Simulation summary

r²SCAN+rVV10 predicts that a C atom (bonded to 2 O and C) of intact adsorbed acetic acid on fluorinated monoclinic HfO2(001), with 7.6 bridging F per nm² (coverage 0.95 per nm²) (remark: one of several forms of this termination; the surface is metastable, as it has a lower form) has a d_min(C–O) of 1.25 angstrom, a longest C–O bond of 1.29 angstrom, a C–C bond length of 1.49 angstrom and a vertical distance above the highest heavy atom of the adsorbate-free surface of 1.9 angstrom.